First-principles data

Cu2ScO4 [C2/c] by harmonic phonons in HSE06 (with PBEsol+U's Born charges) -> HSE06-calculated single-axis √⟨u²⟩ of Cu at T = 298 K 0.063 Å, average vibrational frequency of Cu (HSE06) 266 1/cm